Computed values

compound, case, theory, remark, result
gas-phase reaction Mg(tBu)2 → MgH(tBu) + Me2C=CH2, -, r2SCAN-D4//PBE0-D3(BJ), not checked against measurements, one-step enthalpy of the transition state relative to the reactants at 298 K 112.6 kJ/mol
gas-phase reaction HN(CH3)2 + cyclo[OSiH2OSiH2OSiH2] → CH3N(CH3)SiH2OSiH2OSiH2OH, second reactant: a molecular model of a siloxane ring of three Si; surface modeled: silica, ωB97M-V//ωB97X-D3(BJ), not checked against measurements, enthalpic barrier at 298 K from infinitely separated reactants along the singlet reaction path 79.9 kJ/mol
gas-phase reaction AlH2(dmap) → AlH2(CH3N(CH2)CH3) + CH3CHO, dmap: 1-dimethylamino-2-propoxide, r2SCAN+rVV10//PBE0-D3(BJ), the same calculation in ωB97M-V missed its lab check on main-group barriers; the saddle lies below the separated products, Eyring activation enthalpy at 298 K (single step) 234.0 kJ/mol
the gas-phase reaction Ru(chd)(CO)2 + SiH3OH → RuH(OSiH3)(chd)(CO)2, "second reactant: a molecular model of a lone silanol, in its smallest model; surface modeled: silica; chd: 1,3-cyclohexadiene", r2SCAN-D4//ωB97X-D3(BJ), not checked against measurements, enthalpic barrier at 298 K from infinitely separated reactants along the singlet reaction path 65.8 kJ/mol
protolysis reaction TiBr4(g) + (CH3)3CNH2(g) → Ti((CH3)3CNH)Br3(g) + HBr(g), -, r2SCAN-D4//ωB97X-D3(BJ), the same calculation in ωB97M-V missed its lab check on activation energies; the saddle lies below the separated products, enthalpic barrier at 298 K from infinitely separated reactants along the singlet reaction path 39.6 kJ/mol
gas-phase reaction RuO4 + cyclo[NHSiH2NHSiH2] → RuO3(cyclo[NSiH2NHSiH2])(OH), second reactant: a molecular model of a silazane ring of two Si; surface modeled: silicon nitride, r2SCAN-D4//ωB97X-D3(BJ), not checked against measurements; a structure keeps a stray imaginary mode; spin-contaminated, enthalpic barrier at 298 K from infinitely separated reactants along the singlet reaction path 110.9 kJ/mol
gas-phase formation of SiH3Cl and AlH2Cl from SiH2Cl2 and AlH3 via ligand exchange, -, CCSD(T)//ωB97X-D3(BJ), not checked against measurements, enthalpic barrier at 298 K from infinitely separated reactants along the singlet reaction path 3.4 kJ/mol
gas-phase reaction Mo(NtBu)2(NMe2)2 + H2O → Mo(NtBu)2(NMe2)(OH) + HNMe2, -, ωB97M-V//PBE0-D3(BJ), not checked against measurements; the barrier from the reactants' complex may be much higher, "one-step enthalpic barrier at 298 K, measured from the isolated reactants 10.9 kJ/mol; Δ‡G (one step, 298 K, 1 bar, from separated reactants) 62 kJ/mol; Δ‡G (one step, 500 K, 1 bar, from separated reactants) 96 kJ/mol; Δ‡G (one step, 700 K, 1 bar, from separated reactants) 130 kJ/mol"
the gas-phase oxidative addition Ir(acac)(cod) + Si2H6 → Ir(SiH3)2(acac)(cod), "acac: acetylacetonate, cod: 1,5-cyclooctadiene", ωB97M-V//ωB97X-D3(BJ), this method missed its lab check on activation energies, enthalpic barrier at 298 K from infinitely separated reactants along the singlet reaction path 37.4 kJ/mol
gas-phase reaction Ta((CH3)3CN)(N(CH3)2)3 → TaH((CH3)3CN)(N(CH3)2)2 + CH3NCH2, -, ωB97M(2)//PBE0-D3(BJ), the same calculation in ωB97M-V missed its lab check on main-group barriers; the saddle lies below the separated products, Eyring activation enthalpy at 298 K (single step) 182.8 kJ/mol
gas-phase reaction PH2(CF3) → PH + CHF3, -, ωB97M-V, not checked against measurements; the program warned about an electronic state; the products need a change of spin, "one-step enthalpy of the transition state relative to the reactants at 298 K 304.7 kJ/mol; Gibbs activation energy of the one-step reaction at 298 K and 1 bar 302 kJ/mol; Gibbs activation energy of the one-step reaction at 500 K and 1 bar 301 kJ/mol; Gibbs activation energy of the one-step reaction at 700 K and 1 bar 300 kJ/mol; Δ‡S (one step, 298 K, 1 bar) 9 J/(mol K)"
the gas-phase reaction Ti(C5Me5)(OMe)3 + H2 → TiH(OMe)3 + C5Me5H, -, ωB97M-V//PBE0-D3(BJ), not checked against measurements, "one-step enthalpic barrier at 298 K, measured from the isolated reactants 218.2 kJ/mol; Δ‡G (one step, 298 K, 1 bar, from separated reactants) 258 kJ/mol; Δ‡G (one step, 500 K, 1 bar, from separated reactants) 286 kJ/mol; Δ‡G (one step, 700 K, 1 bar, from separated reactants) 314 kJ/mol"
gas-phase reaction CoCp(CO) + cyclo[NHSiH2NHSiH2] → CoH(cyclo[NSiH2NHSiH2])Cp(CO), second reactant: a molecular model of a silazane ring of two Si; surface modeled: silicon nitride, ωB97M-V//ωB97X-D3(BJ), not checked against measurements; a structure keeps a stray imaginary mode, transition-state enthalpy relative to the separated reactants at 298 K for the triplet pathway 122.1 kJ/mol
gas-phase formation of Pt(CH2CHCH2)Cl and CH3CHCH2 from Pt(CH2CHCH2)2 and HCl by protonolysis, -, r2SCAN-D4//ωB97X-D3(BJ), the same calculation in ωB97M-V missed its lab check on activation energies; a lower saddle may exist, enthalpic barrier at 298 K from infinitely separated reactants along the singlet reaction path 58.1 kJ/mol
gas-phase reaction La(iPrCp)3 + HF → La(iPrCp)2F + iPrCpH, -, r2SCAN-D4//PBE0-D3(BJ), not checked against measurements; the saddle lies below the separated products; the reactants first form a complex; the barrier from the reactants' complex may be much higher, "one-step enthalpic barrier at 298 K, measured from the isolated reactants -40.1 kJ/mol"
the gas-phase ligand exchange MoBr4 + SiH2Cl2 → MoBr3Cl + SiH2BrCl, -, PBE0-D3(BJ)//ωB97X-D3(BJ), not checked against measurements, transition-state enthalpy relative to the separated reactants at 298 K for the triplet pathway 68.7 kJ/mol
gas-phase reaction ZrCl4 + H2S → ZrCl3(SH) + HCl, -, PBE0-D3(BJ), not checked against measurements; the saddle lies below the separated products; the barrier from the reactants' complex may be much higher, "one-step enthalpic barrier at 298 K, measured from the isolated reactants 48.8 kJ/mol; ΔS‡ (298 K, 1 bar), one step, relative to separated reactants -133 J/(mol K)"
gas-phase formation of HfClF3 and SiH2ClF from HfF4 and SiH2Cl2 via ligand exchange, -, CCSD(T)//ωB97X-D3(BJ), "not checked against measurements; its basis overbinds saddles with such heavy atoms, so the barrier is probably too low", enthalpic barrier at 298 K from infinitely separated reactants along the singlet reaction path 27.7 kJ/mol
gas-phase reaction Ga(NEtMe)3 + H2S → Ga(NEtMe)2(SH) + HNEtMe, -, ωB97M-V//PBE0-D3(BJ), not checked against measurements; the reactants first form a complex; the barrier from the reactants' complex may be much higher, "one-step enthalpic barrier at 298 K, measured from the isolated reactants -5.0 kJ/mol; Δ‡G (one step, 298 K, 1 bar, from separated reactants) 45 kJ/mol; Δ‡G (one step, 500 K, 1 bar, from separated reactants) 80 kJ/mol; Δ‡G (one step, 700 K, 1 bar, from separated reactants) 115 kJ/mol"
gas-phase formation of Zn(CH3O)(CH3) and CH4 from Zn(CH3)2 and CH3OH by protonolysis, -, r2SCAN-D4//ωB97X-D3(BJ), the same calculation in ωB97M-V missed its lab check on activation energies, enthalpic barrier at 298 K from infinitely separated reactants along the singlet reaction path 49.0 kJ/mol
the gas-phase abstraction Ir(EtCp)(chd) + CH3 → Ir(cyclo[C(CHCH3)CHCHCHCH])(chd) + CH4, "chd: 1,3-cyclohexadiene", r2SCAN-D4//ωB97X-D3(BJ), the same calculation in ωB97M-V missed its lab check on activation energies, "Δ‡H at 298 K (doublet PES, referenced to separated reactants) 21.0 kJ/mol"
the gas-phase reaction Al(C2H5)2(acac) → AlH(C2H5)(acac) + C2H4, acac: acetylacetonate, CCSD(T)//PBE0-D3(BJ), the same calculation in ωB97M-V missed its lab check on main-group barriers, Eyring activation enthalpy at 298 K (single step) 227.8 kJ/mol
the gas-phase reaction HfCp2Cl2 + Si(OH)3(Si(OH)3) → Hf(Si(OH)3)Cp2Cl + SiCl(OH)3, "second reactant: a molecular model of an oxygen vacancy, which is an Si-Si bond; surface modeled: silica", PW6B95-D3(BJ)//ωB97X-D3(BJ), "not checked against measurements; another of the model's groups binds in the highest saddle, which may lie too low", enthalpic barrier at 298 K from infinitely separated reactants along the singlet reaction path 99.8 kJ/mol
gas-phase oxidative addition of CH3CH2I to Ru(dmbd)(CO)2 to give Ru(C2H5)(dmbd)I(CO)2, "dmbd: 2,3-dimethylbutadiene", r2SCAN-D4//ωB97X-D3(BJ), the same calculation in ωB97M-V missed its lab check on activation energies; backside and radical paths weren't searched, enthalpic barrier at 298 K from infinitely separated reactants along the singlet reaction path 39.5 kJ/mol